First-principles data

formula; system; functional; remark; result
bilayer of GaSe-type GaInS2 (S-In-Ga-S from the bottom) on GaSe-type GaInS2 (S-Ga-In-S from the bottom) in AbbA BccB stacking; sites lettered from the bottom, anions in capitals; r2SCAN+rVV10; not checked against measurements; "valence band maximum relative to the vacuum above (at 0.21 of the way from Γ to K) -6.125 eV; share of the valence band maximum on layer 1 from the bottom 50 %; share of the valence band maximum on layer 2 from the bottom 50 %; conduction band minimum relative to the vacuum above (at Γ) -4.117 eV; share of the conduction band minimum on layer 1 from the bottom 49 %; share of the conduction band minimum on layer 2 from the bottom 51 %"
R-type (parallel) bilayer GaSe with the stacking sequence AbbA BccB; under a vertical pressure of 4 GPa, sites lettered from the bottom, anions in capitals; rev-vdW-DF2; not checked against measurements; "valence band maximum relative to the vacuum above -5.451 eV; conduction band minimum relative to the vacuum above -4.324 eV"
AbC BaC-stacked ZrSSe on ZrS2, with ZrSSe ordered S-Zr-Se from the bottom; sites lettered from the bottom, anions in capitals, strained to a common lattice; r2SCAN+rVV10; not checked against measurements; "valence band maximum relative to the vacuum above (at Γ) -6.199 eV; share of the valence band maximum on layer 1 from the bottom 0.00 %; share of the valence band maximum on layer 2 from the bottom 100 %; conduction band minimum relative to the vacuum above (at M) -5.316 eV; share of the conduction band minimum on layer 1 from the bottom 98 %; share of the conduction band minimum on layer 2 from the bottom 2 %"
AbC BaC-stacked PtSSe on ZrS2, with PtSSe ordered S-Pt-Se from the bottom; sites lettered from the bottom, anions in capitals, strained to a common lattice; optB86b-vdW; not checked against measurements; "valence band maximum relative to the vacuum above -5.556 eV; conduction band minimum relative to the vacuum above -4.953 eV"
bilayer of GaSe-type GaInTe2 (Te-Ga-In-Te from the bottom) in AbbA CbbC stacking; sites lettered from the bottom, anions in capitals; HSE06 on r2SCAN+rVV10 geometries; not checked against measurements; "valence band maximum relative to the vacuum above (at 0.12 of the way from Γ to K) -5.507 eV; share of the valence band maximum on layer 1 from the bottom 42 %; share of the valence band maximum on layer 2 from the bottom 58 %; conduction band minimum relative to the vacuum above (at Γ) -3.949 eV; share of the conduction band minimum on layer 1 from the bottom 62 %; share of the conduction band minimum on layer 2 from the bottom 38 %"
AbbA BaaB Ga2SSe homobilayer of GaSe-type layers, sequence S-Ga-Ga-Se / Se-Ga-Ga-S from the bottom up; sites lettered from the bottom, anions in capitals; HSE06 on r2SCAN+rVV10 geometries; not checked against measurements; "valence band maximum relative to the vacuum above (at 0.17 of the way from Γ to K) -6.343 eV; share of the valence band maximum on layer 1 from the bottom 50 %; share of the valence band maximum on layer 2 from the bottom 50 %; conduction band minimum relative to the vacuum above (at M) -3.694 eV; share of the conduction band minimum on layer 1 from the bottom 50 %; share of the conduction band minimum on layer 2 from the bottom 50 %"
bilayer of MoSiGeN4 (N-Si-N-Mo-N-Ge-N from the bottom) on MoSiGeN4 (N-Ge-N-Mo-N-Si-N from the bottom) in AbBcBbA BcCaCcB stacking; sites lettered from the bottom, anions in capitals; rev-vdW-DF2 with spin-orbit coupling; not checked against measurements; "valence band maximum relative to the vacuum above (at Γ) -5.778 eV; share of the valence band maximum on layer 1 from the bottom 95 %; share of the valence band maximum on layer 2 from the bottom 5 %; conduction band minimum relative to the vacuum above (at K) -4.592 eV; share of the conduction band minimum on layer 1 from the bottom 0.00 %; share of the conduction band minimum on layer 2 from the bottom 100 %"
bilayer of GaSe-type GaInS2 (S-Ga-In-S from the bottom) on SnS2 in AbC AccA stacking; sites lettered from the bottom, anions in capitals, strained to a common lattice; r2SCAN+rVV10; not checked against measurements; "valence band maximum relative to the vacuum above (at 0.28 of the way from Γ to K) -6.806 eV; share of the valence band maximum on layer 1 from the bottom 8 %; share of the valence band maximum on layer 2 from the bottom 92 %; conduction band minimum relative to the vacuum above (at M) -5.600 eV; share of the conduction band minimum on layer 1 from the bottom 97 %; share of the conduction band minimum on layer 2 from the bottom 3 %"
MoS2 6-layer with stacking sequence AbA/BcB/CaC/BcB/CaC/BcB; sites lettered from the bottom, anions in capitals; rev-vdW-DF2 with spin-orbit coupling; not checked against measurements; "valence band maximum relative to the vacuum above (at Γ) -5.476 eV; share of the valence band maximum on layer 1 from the bottom 2 %; share of the valence band maximum on layer 2 from the bottom 13 %; share of the valence band maximum on layer 3 from the bottom 31 %; share of the valence band maximum on layer 4 from the bottom 30 %; share of the valence band maximum on layer 5 from the bottom 20 %"
bilayer of GaSe-type Ga2SSe (Se-Ga-Ga-S from the bottom) on SnS2 in AbC BaaB stacking; sites lettered from the bottom, anions in capitals, strained to a common lattice; LDA; not checked against measurements; "valence band maximum relative to the vacuum above -6.192 eV; conduction band minimum relative to the vacuum above -5.632 eV"
6-layer stack of BN in Ab Bc Ab Ca Bc Ca stacking; sites lettered from the bottom, anions in capitals; rev-vdW-DF2 with spin-orbit coupling; not checked against measurements; "valence band maximum relative to the vacuum above (at 0.98 of the way from Γ to K) -5.952 eV; share of the valence band maximum on layer 1 from the bottom 0.00 %; share of the valence band maximum on layer 2 from the bottom 0.00 %; share of the valence band maximum on layer 3 from the bottom 0.00 %; share of the valence band maximum on layer 4 from the bottom 2 %; share of the valence band maximum on layer 5 from the bottom 93 %"
SnSSe (S-Sn-Se from the top) on PtSe2 in the AbC AbC stacking; sites lettered from the bottom, anions in capitals, strained to a common lattice; rev-vdW-DF2 with spin-orbit coupling; not checked against measurements; "valence band maximum relative to the vacuum above (at 0.31 of the way from Γ to K) -5.821 eV; share of the valence band maximum on layer 1 from the bottom 82 %; share of the valence band maximum on layer 2 from the bottom 18 %; conduction band minimum relative to the vacuum above (at M) -5.578 eV; share of the conduction band minimum on layer 1 from the bottom 11 %; share of the conduction band minimum on layer 2 from the bottom 89 %"
bilayer of H-WSTe (S-W-Te from the bottom) in AbA CaC stacking; sites lettered from the bottom, anions in capitals; rev-vdW-DF2; "not checked against measurements; rough, as the gap is nearly or fully closed"; "valence band maximum relative to the vacuum above -3.313 eV; conduction band minimum relative to the vacuum above -3.267 eV"
6-layer stack of WS2 in AbA BcB CaC AbA BcB AbA stacking; sites lettered from the bottom, anions in capitals; r2SCAN+rVV10; not checked against measurements; "valence band maximum relative to the vacuum above (at Γ) -5.311 eV; share of the valence band maximum on layer 1 from the bottom 0.00 %; share of the valence band maximum on layer 2 from the bottom 3 %; share of the valence band maximum on layer 3 from the bottom 15 %; share of the valence band maximum on layer 4 from the bottom 35 %; share of the valence band maximum on layer 5 from the bottom 38 %"
vdW heterojunction of 1L MgCl2 on 1L PtSe2 with antiparallel AbC-BaC stacking order; sites lettered from the bottom, anions in capitals, strained to a common lattice; HSE06 on r2SCAN+rVV10 geometries; not checked against measurements; "valence band maximum relative to the vacuum above (at Γ) -5.899 eV; share of the valence band maximum on layer 1 from the bottom 100 %; share of the valence band maximum on layer 2 from the bottom 0.00 %; conduction band minimum relative to the vacuum above (at 0.44 of the way from Γ to M) -3.996 eV; share of the conduction band minimum on layer 1 from the bottom 99 %; share of the conduction band minimum on layer 2 from the bottom 1 %"
a bilayer of α-In2Se3-type In2S3 (fourfold side down) on α-In2Se3-type In2S3 (fourfold side up) in AcBbA BcCaB stacking; under a vertical pressure of 8 GPa, sites lettered from the bottom, anions in capitals; rev-vdW-DF2; "not checked against measurements; a layer's own planes slip at some shifts, so it may keep its form only by symmetry"; "valence band maximum relative to the vacuum above -7.246 eV; conduction band minimum relative to the vacuum above -6.291 eV"
AP-stacked CdI2-type ZnBr2-on-SnSe2 bilayer in the AbC BaC registry; sites lettered from the bottom, anions in capitals, strained to a common lattice; rev-vdW-DF2 with spin-orbit coupling; not checked against measurements; "valence band maximum relative to the vacuum above (at Γ) -5.887 eV; share of the valence band maximum on layer 1 from the bottom 100 %; share of the valence band maximum on layer 2 from the bottom 0.00 %; conduction band minimum relative to the vacuum above (at M) -5.315 eV; share of the conduction band minimum on layer 1 from the bottom 98 %; share of the conduction band minimum on layer 2 from the bottom 2 %"
AbbA CbbC stacking of GaSe-type Ga2SeTe (Te-Ga-Ga-Se from the bottom) on GaSe-type Ga2SeTe (Se-Ga-Ga-Te from the bottom); sites lettered from the bottom, anions in capitals; rev-vdW-DF2; not checked against measurements; "valence band maximum relative to the vacuum above -5.583 eV; conduction band minimum relative to the vacuum above -4.627 eV"
bilayer of SnSSe (Se-Sn-S from the bottom) on SnSSe (S-Sn-Se from the bottom) in AbC AbC stacking; sites lettered from the bottom, anions in capitals; optB86b-vdW; not checked against measurements; "valence band maximum relative to the vacuum above -6.408 eV; conduction band minimum relative to the vacuum above -5.642 eV"
bilayer of boron phosphide on MoSSe (S-Mo-Se from the bottom) in AbA Ca stacking; sites lettered from the bottom, anions in capitals, strained to a common lattice; HSE06 on r2SCAN+rVV10 geometries; not checked against measurements; "valence band maximum relative to the vacuum above (at K) -5.397 eV; share of the valence band maximum on layer 1 from the bottom 55 %; share of the valence band maximum on layer 2 from the bottom 45 %; conduction band minimum relative to the vacuum above (at K) -4.111 eV; share of the conduction band minimum on layer 1 from the bottom 5 %; share of the conduction band minimum on layer 2 from the bottom 95 %"
an α-In2Se3-type monolayer of Al2SeTe2 (Te-Al-Se-Al-Te from the bottom); relaxed from a polar start, fourfold metal below and sixfold above; PBEsol with spin-orbit coupling; not checked against measurements; "valence band maximum relative to the vacuum above (at Γ) -5.303 eV; conduction band minimum relative to the vacuum above (at 0.91 of the way from Γ to M) -4.561 eV"
4-layer GaS with AbbA BccB CbbC BccB stacking; sites lettered from the bottom, anions in capitals; rev-vdW-DF2; not checked against measurements; "valence band maximum relative to the vacuum above -5.936 eV; conduction band minimum relative to the vacuum above -4.175 eV"
SnS-type single-layer SiGeSeTe (top sublayer Si + Se, bottom sublayer Ge + Te); relaxed from a polar start; LDA; "not checked against measurements; another form is lower than the polar one"; "valence band maximum relative to the vacuum above -4.395 eV; conduction band minimum relative to the vacuum above -3.925 eV"
van der Waals stack of 5 MoSe2 sheets in the order AbA, BcB, AbA, CaC, AbA; sites lettered from the bottom, anions in capitals; LDA; not checked against measurements; "valence band maximum relative to the vacuum above -5.159 eV; conduction band minimum relative to the vacuum above -4.362 eV"
WSi2N4/WSi2N4 bilayer at 0° twist in AbBcBbA BcCaCcB registry; under a vertical pressure of 2 GPa, sites lettered from the bottom, anions in capitals; LDA; not checked against measurements; "valence band maximum relative to the vacuum above -5.062 eV; conduction band minimum relative to the vacuum above -3.263 eV"
AbC BaC-stacked PtSSe on HfS2, with PtSSe ordered Se-Pt-S from the bottom; sites lettered from the bottom, anions in capitals, strained to a common lattice; LDA; not checked against measurements; "valence band maximum relative to the vacuum above -6.506 eV; conduction band minimum relative to the vacuum above -6.234 eV"
a bilayer of ZrSSe (Se-Zr-S from the bottom) on SnSe2 in AbC BcA stacking; sites lettered from the bottom, anions in capitals, strained to a common lattice; optB86b-vdW; not checked against measurements; "valence band maximum relative to the vacuum above -5.829 eV; conduction band minimum relative to the vacuum above -5.322 eV"
van der Waals bilayer of MoSSe in AbA BcB registry with the S sides of its two S-Mo-Se layers facing each other; under a vertical pressure of 4 GPa, sites lettered from the bottom, anions in capitals; r2SCAN+rVV10; not checked against measurements; "valence band maximum relative to the vacuum above (at Γ) -4.634 eV; share of the valence band maximum on layer 1 from the bottom 46 %; share of the valence band maximum on layer 2 from the bottom 54 %; conduction band minimum relative to the vacuum above (at K) -3.994 eV; share of the conduction band minimum on layer 1 from the bottom 100 %; share of the conduction band minimum on layer 2 from the bottom 0.00 %"
HfSSe (Se-Hf-S from the top) on ZrS2 in the AbC AbC stacking; sites lettered from the bottom, anions in capitals, strained to a common lattice; rev-vdW-DF2 with spin-orbit coupling; not checked against measurements; "valence band maximum relative to the vacuum above (at Γ) -5.755 eV; share of the valence band maximum on layer 1 from the bottom 0.00 %; share of the valence band maximum on layer 2 from the bottom 100 %; conduction band minimum relative to the vacuum above (at M) -5.455 eV; share of the conduction band minimum on layer 1 from the bottom 96 %; share of the conduction band minimum on layer 2 from the bottom 4 %"
bilayer of GaSe-type GaInS2 (S-In-Ga-S from the bottom) on PtSe2 in AbC BccB stacking; sites lettered from the bottom, anions in capitals, strained to a common lattice; HSE06 on r2SCAN+rVV10 geometries; not checked against measurements; "valence band maximum relative to the vacuum above (at Γ) -5.674 eV; share of the valence band maximum on layer 1 from the bottom 100 %; share of the valence band maximum on layer 2 from the bottom 0.00 %; conduction band minimum relative to the vacuum above (at 0.44 of the way from Γ to M) -3.719 eV; share of the conduction band minimum on layer 1 from the bottom 95 %; share of the conduction band minimum on layer 2 from the bottom 5 %"
an α-In2Se3-type monolayer of Al2SSe2 (S-Al-Se-Al-Se from the bottom); relaxed from a polar start, fourfold metal below and sixfold above; r2SCAN+rVV10; "not checked against measurements; another form is lower than the polar one"; "valence band maximum relative to the vacuum above (at 0.20 of the way from Γ to M) -6.687 eV; conduction band minimum relative to the vacuum above (at M) -5.109 eV"
single-layer SnS-type Pb2SSe with upper Pb/S and lower Pb/Se atoms; relaxed from a polar start; r2SCAN+rVV10; not checked against measurements; "valence band maximum relative to the vacuum above (at 0.84 of the way from Γ to X) -4.511 eV; conduction band minimum relative to the vacuum above (at 0.84 of the way from Γ to X) -2.699 eV"